With HSE06 hybrid DFT, we obtain for a S substitutional on Si in 4H-silicon carbide (space group P6_3mc) (minimum-energy configuration at every charge state) (remark: the same atoms are lower as another defect; not checked against measurements) a transition level ε(+2/+1) measured from the VBM of 2.05 eV, a ∂(ε(+2/+1) − E_VBM)/∂P of 31 meV/GPa and a rate of change with pressure of E_C − E_T for the (+2/+1) level of -28 meV/GPa.
Calculations on a Ru substitutional on Hf in monoclinic hafnia with HSE06 hybrid DFT (remark: less sure for a partly filled d or f shell; the host's gap may be too narrow) yield a transition level ε(+2/+1) measured from the VBM of 0.48 eV, a transition level ε(+2/+1) measured down from the CBM of 5.20 eV, a transition level ε(+1/0) measured from the VBM of 1.77 eV, a transition level ε(+1/0) measured down from the CBM of 3.91 eV, a transition level ε(0/−1) measured from the VBM of 2.72 eV and a transition level ε(0/−1) measured down from the CBM of 2.96 eV.